Simulation summary

r²SCAN gives Al2Ga3P4As in #160 an electron effective mass of 0.36 electron masses.

rVV10 gives C10H4Cl2N2S in #2 (remark: doubtful) an electron effective mass of 2.38 electron masses.

HSE06 predicts that K5AgO2Se in #123 has an electron effective mass of 0.58 electron masses.

r2SCAN+D3(BJ) predicts that C8H26Al2N4 in #2 (remark: doubtful: the cell isn't fully relaxed) has an electron effective mass of 1.12 electron masses.

r²SCAN gives In2Ga3P5 in Imm2 (+1.6% biaxial strain in the (100) plane) an electron effective mass of 0.10 electron masses.

HSE06 gives orthorhombic potassium aluminate (ε_biax = +1.6% in the (001) plane) an electron effective mass of 0.43 electron masses.

rSCAN gives niobium pentoxide in #12 ([100]–[010] shear strain: +2.25%) an electron effective mass of 0.75 electron masses. As measured, Nb2O5 (α) has an electron mass of 4 m_e (oxygen-deficient, n-type, Seebeck effect).

PBEsol predicts that InGaSSe in Pmn21 (-1% biaxial strain in the (001) plane) (remark: doubtful: it relaxed to a cell whose proportions differ from the given one's by over 8%) has an electron effective mass of 0.20 electron masses.

rSCAN gives lead zirconate in #99 (lattice fixed to that of PbSnO3) an electron effective mass of 0.31 electron masses.

LDA predicts that MgCu2SiS4 in #31 (ε_biax = +0.75% in the (100) plane) has an electron effective mass of 0.23 electron masses.

r2SCAN+rVV10 predicts that C4H6N6S3 in #15 (remark: doubtful) has an electron effective mass of 4.54 electron masses.

LDA gives C3H3BrN2S3 in #11 an electron effective mass of 3.50 electron masses.

LDA gives chalcopyrite magnesium germanium arsenide an electron effective mass of 0.06 electron masses.

r2SCAN+rVV10 gives Ti2Au2AlTl in #115 (remark: doubtful) an electron effective mass of 0.71 electron masses.

r²SCAN predicts that Sc2S2Te in Immm (+1.5% biaxial strain in the (001) plane) has an electron effective mass of 0.72 electron masses.

PBEsol gives SnGe4Se3Te2 in #107 (ε_biax = +2% in the (110) plane) (remark: doubtful: the gap is so narrow that the bands may be inverted) an electron effective mass of 0.14 electron masses.